First-principles data

Compound; Space group; System; Functional; Remark; Result
Sn at the Σ9 (114)[1-10] symmetric tilt grain boundary in bcc Mo; -; substituting for Mo, 1.19 solute atoms per nm²; LAK + Landauer transport; "the same calculation in r2SCAN missed its lab check on pure metals' clean boundaries; may not be converged"; "specific resistance added to the clean boundary's 0.002 fΩ m²; specific resistance 0.961 fΩ m²; mean electron reflection probability 53.2 %; Landauer conductance per area 0.5540 ×10¹⁵ S/m²"
In_Ga in free-standing monolayer GaSe; -; -; HSE; not checked against measurements; formation energy when neutral (from solid In and solid Ga) 0.24 eV
Al4NiLu; Cmcm; r2SCAN-relaxed structure, a < c < b; LAK; -; mean Fermi velocity 6.93 ×10⁵ m/s
4H-SiC; P63mc; Mg on C's site, 4H polytype, quasi-cubic (k) C site, neutral, Mg relaxed off the site, like an interstitial beside a vacancy, averaged over directions; r2SCAN + T-matrix and Boltzmann transport; "this method missed its lab check; rough, as it's largely extrapolated to long waves"; lattice thermal conductivity at 300 K (1e21 defects/cm³) 67.0 W/(m K)